Simulation summary

* AgAl (Cmmm, #65): SCAN formation energy from the elements 0.04 eV atom⁻¹
* PbZn4Te5 (I-4m2): r2SCAN meta-GGA formation energy from the elements -0.47 eV atom⁻¹
* ordered TiMnIrGa0.5Al0.5 (P-4m2, #115): r2SCAN meta-GGA (remark: doubtful) formation energy from the elements -0.66 eV atom⁻¹
* Ti2Co4GeAl (P4/mmm, #123): GGA-PBEsol formation energy from the elements -0.50 eV atom⁻¹
* PdZn2Al (P6_3/mmc, #194): PET-OMat-S (machine-learned potential) formation energy from the elements -0.41 eV atom⁻¹
* TaNb2Co2Al7 (Cm, #8): SCAN (remark: doubtful: it includes the strain energy of another functional's geometry) formation energy from the elements -0.24 eV atom⁻¹
* ZrNbPd12Sb2 (I4/mmm): HSE06 hybrid DFT formation energy from the elements -0.64 eV atom⁻¹
* Fe3Pt4Al (Pmmm, #47): GGA-PBEsol formation energy from the elements -0.41 eV atom⁻¹